MoRuIr6Co4 in P-1 | PBEsol+SOC | calculated band gap E$_g$ 0.00 eV
Ba$_2$SrIn$_2$AsP$_3$ in Cm, #8 | HSE06 | calculated band gap E$_g$ 0.94 eV